HfZrSi2 in P21/c, (010) surface, 13.8 Å film; PBEsol; mean distance to the nearest neighbour 2.554 Å; distance between the film's outermost nuclei 12.24 Å; shortest distance between two atoms 2.413 Å